Compound; Symmetry; Case; Theory; Remark; Result
orthorhombic Nb2Zr(010) slab; Fmmm, #69; 14.8-Å-thick slab; PBEsol; -; density of states at the Fermi level 1.596 states/eV per atom
tetragonal Al3Ag2Ni; P4/mmm, #123; -; PBE; -; "lattice constant a 2.954 Å; lattice constant c 10.38 Å; density 6.515 g/cm³; mean distance to the nearest neighbour 2.662 Å; shortest distance between two atoms 2.507 Å"
hexagonal ordered Hf0.5Zr0.5(11-20) slab; P-6m2, #187; 7.9-Å-thick slab; PBEsol; doubtful; density of states within about 0.2 eV of the Fermi level 0.934 states/eV per atom
NiAs-type AlAs; P63/mmc; (11-20) surface, 9.4 Å film; PBEsol; -; density of states within about 0.4 eV of the Fermi level 0.252 states/eV per atom
cubic AlPdLi2; F-43m, #216; Zn(Al), substitution level 1/8; vdW-DF-cx; -; density of states within about 0.4 eV of the Fermi level 0.374 states/eV per atom
orthorhombic RuP (ruthenium monophosphide); Pnma, #62; (100) slab, 8.2-Å-thick slab; PET-MAD-S 1.6 (machine-learned potential); -; surface energy 2.26 J/m²
tetragonal ordered Zr0.5Ti0.5N; P4/mmm, #123; neutral Zr(Ti), 32-atom supercell at +1.5% (001) epitaxial strain; PBEsol; -; density of states within about 0.4 eV of the Fermi level 0.393 states/eV per atom
Ta2O5 (tantala); -; (010)-oriented slab, approx. thickness 13 Å, S instead of the outermost O; PBE; -; density of states within about 0.2 eV of the Fermi level 0.303 states/eV per atom
GaAlS3; P-1; neutral S interstitial, 30-atom cell; PBEsol; -; "calculated widest gap near the Fermi level 0.784 eV; calculated gap between filled and empty levels 0.784 eV"
HfZrO4; I-4m2; (100) surface, 4.0 Å film; HSE06@PBE; -; calculated smallest direct gap 6.608 eV
rhombohedral ordered Cd0.5Hg0.5Se0.25Te0.75(11-20) slab; R3m, #160; 6.9-Å-thick slab; PBE+D3(BJ); -; calculated band gap 1.14 eV
rhombohedral ordered Ga0.5Al0.5Sb; R3m, #160; -; PBE; -; "lattice constant a 4.395 Å; lattice constant c 21.51 Å; density 4.709 g/cm³; mean distance to the nearest neighbour 2.690 Å; shortest distance between two atoms 2.689 Å"
tetragonal ordered Sc0.5In0.5N(110) slab; P4/mmm, #123; 9.0-Å-thick slab; PET-OMAD-S+D3(BJ) (machine-learned potential); -; surface energy 1.60 J/m²
rhombohedral AlInCTe; R3m, #160; -; LDA; doubtful: it includes the strain energy of another functional's geometry; energy of formation 0.26 eV per atom
tetragonal BiPdHf(110) slab; I4mm, #107; 7.2-Å-thick slab; r2SCAN+SOC; -; work function 3.89 eV
Ti3Al; P63/mmc; (0001) surface, 6.9 Å film; PBEsol; -; surface energy 2.22 J/m²